Within SevenNet-l3i5 (machine-learned potential), BaNCOCl (P2₁/m) is found to have an energy of formation of -1.6 eV per atom. PdPtSi (P6̄2m) was studied in DFT (PBEsol) (remark: doubtful: it includes the strain energy of another functional's geometry), where its energy of formation equals -0.8 eV per atom. Zn₂SeTe (R3m) was studied in DFT (PBE) (remark: doubtful: it includes the strain energy of another functional's geometry), where its energy of formation equals -0.5 eV per atom. InGaAsSb (Pmm2) was studied in DFT (PBE) (remark: doubtful: it includes the strain energy of another functional's geometry), where its energy of formation equals -0.2 eV per atom. Within DFT (PBEsol), GaAlSe₃ (Cm) is found to have an energy of formation of -0.6 eV per atom. Within DFT (PBE), HfZrO₄ (C2/m) (remark: doubtful: it includes the strain energy of another functional's geometry) is found to have an energy of formation of -3.5 eV per atom. Within r2SCAN meta-GGA, Ir₂NbMoO₈ (Pm) (remark: doubtful: it includes the strain energy of another functional's geometry) is found to have an energy of formation of -1.7 eV per atom. VWCO (R3m) was studied in r2SCAN+rVV10 (remark: doubtful: it includes the strain energy of another functional's geometry), where its energy of formation equals -0.8 eV per atom.